| formula | symmetry | case | theory | result |
|---|---|---|---|---|
| Ba2ZrTiO6 | P4/mmm, no. 123 | -1% [110] uniaxial strain | PBE | lattice constant a 4.137 Å; lattice constant c 8.254 Å; density 5.991 g/cm³; mean distance to the nearest neighbour 2.197 Å; shortest distance from Ba to its first shell of neighbours 2.861 Å; longest distance from Ba to its first shell of neighbours 2.984 Å |
| Eu3La3Al22 | Cm, no. 8 | - | PBE+U | lattice constant a 16.62 Å; lattice constant b 4.428 Å; lattice constant c 16.60 Å; β of the conventional cell 103.9 ° |